Simulation summary

Calculations on ordered Sr0.8Ca0.2F2 (I4/m, #87) with r2SCAN yield an elastic constant C16 of 4.8 GPa. With r2SCAN+rVV10, we obtain for Ge3Te4 (C2/m) an elastic constant C11 of 89.8 GPa, an elastic constant C12 of 23.3 GPa, an elastic constant C13 of 23.4 GPa, an elastic constant C22 of 81.5 GPa, an elastic constant C23 of 34.1 GPa and an elastic constant C33 of 65.6 GPa.